Simulation summary

- Rb2NiCo2S4 (Fmmm, #69): r2SCAN number of electrons in occupied 3p states per S atom 4.8, band center ε_3p − E_VBM of occupied S states -4.08 eV
- CaFeSi (Cmme): r2SCAN+rVV10 number of electrons in occupied 3d states per Fe atom 6.8, EF-referenced center of mass of the occupied Fe 3d partial DOS -2.53 eV, number of electrons in occupied 3p states per Si atom 3.8, EF-referenced center of mass of the occupied Si 3p partial DOS -2.69 eV
- CuNiMnTe3 (P21/m): r2SCAN+rVV10 number of electrons in occupied 3d states per Cu atom 9.7, EF-referenced center of mass of the occupied Cu 3d partial DOS -3.24 eV, number of electrons in occupied 3d states per Ni atom 8.8, EF-referenced center of mass of the occupied Ni 3d partial DOS -2.08 eV, number of electrons in occupied 3d states per Mn atom 5.6, EF-referenced center of mass of the occupied Mn 3d partial DOS -3.16 eV
- Cu2C3N3H3I2 (Cmc21, #36): r2SCAN number of electrons in occupied 1s states per H atom 0.6, band center ε_1s − E_VBM of occupied H states -7.94 eV, number of electrons in occupied 5p states per I atom 5.5, band center ε_5p − E_VBM of occupied I states -3.14 eV
- HfPd12Cu6 (R-3, #148): r2SCAN number of electrons in occupied 5d states per Hf atom 2.6, EF-referenced center of mass of the occupied Hf 5d partial DOS -3.37 eV, number of electrons in occupied 4d states per Pd atom 9.4, EF-referenced center of mass of the occupied Pd 4d partial DOS -2.70 eV, number of electrons in occupied 3d states per Cu atom 9.8, EF-referenced center of mass of the occupied Cu 3d partial DOS -2.16 eV
- TbNi4Au (F-43m): r2SCAN number of electrons in occupied 5d states per Tb atom 2.6, EF-referenced center of mass of the occupied Tb 5d partial DOS -2.77 eV, number of electrons in occupied 3d states per Ni atom 8.9, EF-referenced center of mass of the occupied Ni 3d partial DOS -1.58 eV, number of electrons in occupied 5d states per Au atom 9.6, EF-referenced center of mass of the occupied Au 5d partial DOS -4.65 eV
- CsBa2PaS5 (Immm): r2SCAN+rVV10 number of electrons in occupied 5p states per Cs atom 6.0, band center ε_5p − E_VBM of occupied Cs states -7.74 eV, number of electrons in occupied 5p states per Ba atom 6.0, band center ε_5p − E_VBM of occupied Ba states -12.18 eV, number of electrons in occupied 6d states per Pa atom 2.9, number of electrons in occupied 5f states per Pa atom 1.7
- BaNiSbH2 (P63/mmc, #194): r2SCAN number of electrons in occupied 5p states per Sb atom 4.1, EF-referenced center of mass of the occupied Sb 5p partial DOS -2.20 eV, number of electrons in occupied 1s states per H atom 1.3, EF-referenced center of mass of the occupied H 1s partial DOS -4.43 eV
- Cr2Mn3C2 (C2/c, #15): r2SCAN number of electrons in occupied 3d states per Cr atom 5.0, EF-referenced center of mass of the occupied Cr 3d partial DOS -2.45 eV, number of electrons in occupied 3d states per Mn atom 5.6, EF-referenced center of mass of the occupied Mn 3d partial DOS -2.69 eV, number of electrons in occupied 2p states per C atom 3.5, EF-referenced center of mass of the occupied C 2p partial DOS -4.91 eV
- Pb2TmSbO6 (C2/m): r2SCAN number of electrons in occupied 5s states per Sb atom 0.7, band center ε_5s − E_VBM of occupied Sb states -7.94 eV, number of electrons in occupied 5p states per Sb atom 1.1, band center ε_5p − E_VBM of occupied Sb states -4.68 eV, number of electrons in occupied 2p states per O atom 5.0, band center ε_2p − E_VBM of occupied O states -2.32 eV
- Na4Pu3SbS8 (R-3m, #166): r2SCAN number of electrons in occupied 3p states per S atom 4.7, band center ε_3p − E_VBM of occupied S states -2.93 eV
- La2RuRh3Sb4 (P-4m2, #115): r2SCAN number of electrons in occupied 4d states per Rh atom 8.5, EF-referenced center of mass of the occupied Rh 4d partial DOS -2.82 eV, number of electrons in occupied 5s states per Sb atom 1.5, EF-referenced center of mass of the occupied Sb 5s partial DOS -10.26 eV, number of electrons in occupied 5p states per Sb atom 3.3, EF-referenced center of mass of the occupied Sb 5p partial DOS -3.93 eV